Computed values

Compound & Symmetry & Case & Method & Remark & Isotropic ²⁹Si hyperfine coupling a [MHz] & Axial ²⁹Si hyperfine coupling b (A∥ = a + 2b) [MHz] \\
\hline
silicon & - & Sn–vacancy pair, charge 0, spin 1, about D3d symmetry, nucleus: Si with 4 Si at 2.35 to 2.36 Å, 3.89 Å from the atom with the most spin, mean of 12 alike & HSE & the ground state is unsure; the isotropic part lacks core polarization & -4.12 & -1.40 \\
β-Si3N4 & P63/m & Mn on Si's site, charge -1, spin 2, about Cs symmetry, nucleus: Si with 4 N at 1.69 to 1.74 Å, 3.04 Å from the atom with the most spin & DD-PBE0 on HSE06 geometries & the isotropic part lacks core polarization & -5.58 & -0.67 \\